Na3SbO (space group Cm)
functional: r2SCAN+rVV10
formation energy: -1.04 eV/atom

Cu2CdSiS4 (space group C2/m)
functional: r2SCAN+rVV10
formation energy: -0.54 eV/atom

triclinic K2MoTeF12 (space group P1)
functional: r2SCAN+rVV10
formation energy: -2.74 eV/atom

hexagonal La12Ru36Si23B (space group P-6m2)
functional: r2SCAN
formation energy: -0.68 eV/atom

orthorhombic Ca7Bi2SiO6 (space group Ccce)
functional: r2SCAN
formation energy: -2.54 eV/atom

tetragonal RhSF (space group P42/mmc)
functional: r2SCAN
formation energy: -1.07 eV/atom

cubic Ag3Ge2Si3P6 (space group I-43m)
functional: r2SCAN
formation energy: -0.15 eV/atom

tetragonal In4SbSe3 (space group I4/mmm)
functional: r2SCAN+rVV10
formation energy: -0.48 eV/atom

tetragonal Ca2Rh2Sn (space group P4/mbm)
functional: r2SCAN
formation energy: -0.58 eV/atom

Tb6InSi2 (space group Immm)
functional: r2SCAN
formation energy: -0.63 eV/atom

monoclinic Ca4SnTe5 (space group P21/m)
functional: r2SCAN
formation energy: -1.52 eV/atom

tetragonal Sc4WRu5 (space group P4/m)
functional: r2SCAN
formation energy: -0.55 eV/atom